| Formula | Case | Functional | Remark | Hf 4f7/2 core-level binding energy (CLBE, from the surface's pre-adsorption vacuum level, aligned to one measured peak) [eV] |
|---|---|---|---|---|
| clean m-HfO2(001) | surface Hf atom (bonded to 6 O, and to N of the adsorbate; 1.0 Å below the adsorbate-free surface's top heavy atom) beside intact adsorbed N2H4, surface coverage 0.95 nm⁻² | r2SCAN ΔSCF on r2SCAN+rVV10 geometries | its lab check passed, but had no case like this; the surface is metastable, as it has a lower form; its calibration, in a metal, may not carry over; less sure for a transition metal in a compound | 22.21 |